Computed values

single gas-phase pair of neutral Xe and Pt atoms, lowest state found, impact parameter b = 0, vs. Ecm / scalar-relativistic LDA (remark: not checked against measurements) / distance of closest approach (at 300 eV): 1.026 Å / distance of closest approach (at 1000 eV): 0.771 Å / distance of closest approach (at 3000 eV): 0.568 Å
splitting of CH3C(CH2)(CH3)N* into CH3C(CH3)N* and CH2* on the TaSi2(10-12) surface with silicon as the outermost layer / harmonic transition-state theory on optB88-vdW//rev-vdW-DF2 (remark: the same calculation in rev-vdW-DF2 missed its lab check on barriers; the surface itself rearranges; the barrier may be far too high, as the path may not begin at the reactant's lowest pose) / log10 of the backward rate constant in s⁻¹ (300 °C, per site at unit coverages): 2.7
amorphous HfO2 surface with OH at an areal density of 6.7 nm⁻², C atom (bonded to 3 H and C; one of 3 alike) of intact adsorbed GaEt3, areal coverage of 0.84 per square nanometer / PBEsol ΔSCF on r²SCAN+rVV10 geometries (remark: not checked against measurements; one small patch, and a learned potential made the glass) / core-level C 1s binding-energy shift (relative to C bonded to 3 H and C in gaseous GaEt3): -1.54 eV
Ru (space group Fm-3m, No. 225), intrinsic stacking fault (ISF) on (111), 3% tensile strain normal to the plane, including the work done against the constant normal stress / RPBE on r²SCAN geometries (remark: not checked against measurements) / fault energy: -353 mJ/m²
the reaction HCl* + O* → OH* + Cl* on Si-terminated PtSi(011) (axes b < a < c) / RPBE//rev-vdW-DF2 (remark: the surface itself rearranges; no saddle, as the path falls straight to the products; the top lies below the separated reactants or products) / energy of the proposed path's top above the separately adsorbed reactants: -0.29 eV
SiO2-capped Si0.75Ge0.25(001) pseudomorphically strained to silicon, O vacancy with added F (charge -1; 3.8 Å into the amorphous SiO2 from the interface; nearest its centre are Si at 0.6 Å, O at 1.4 Å and O at 1.5 Å) in a stack / PBEsol on HSE06 geometries (remark: atoms' shifts narrowly missed their lab check; one small model of the interface; the alloy is an ordered stand-in) / initial-state Si 2p binding-energy shift caused by the defect (one atom 0.6 Å from the defect's centre): -0.04 eV / initial-state O 1s binding-energy shift caused by the defect (one atom 1.4 Å from the defect's centre): -0.19 eV / initial-state O 1s binding-energy shift caused by the defect (one atom 1.5 Å from the defect's centre): -0.24 eV / initial-state O 1s binding-energy shift caused by the defect (one atom 1.8 Å from the defect's centre): -0.15 eV / initial-state Si 2p binding-energy shift caused by the defect (one atom 2.8 Å from the defect's centre): -0.07 eV / initial-state Si 2p binding-energy shift caused by the defect (one atom 3.0 Å from the defect's centre): -0.42 eV
bare Cu(111) surface, tricarbonyl(trimethylenemethane)ruthenium adsorbed on a full inhibitor layer of butylamine (bound by BuNH2 → C4H10N* + ½ H2; 6.1 per nm²), less one molecule per cell,, 1.48 nm² surface unit cell / transition-state theory on r²SCAN+rVV10 (remark: not checked against measurements; with estimated vibrations) / log10 of the rate constant of molecular desorption in s⁻¹ (150 °C): 12.6
amorphous Ga2O3, O atom (bonded to 3 Ga; 2.70 Å from the defect) at an O vacancy holding two H (charge 0; as two H on metals; the missing O was bonded to 4 Ga; nearest metals Ga at 1.8 Å, Ga at 2.1 Å, Ga at 2.2 Å, Ga at 2.3 Å and Ga at 3.2 Å) / r2SCAN meta-GGA (remark: such values missed their lab check; a learned potential made the glass) / quadrupole coupling C_Q of ¹⁷O: 5.99 MHz / field-gradient asymmetry η: 0.39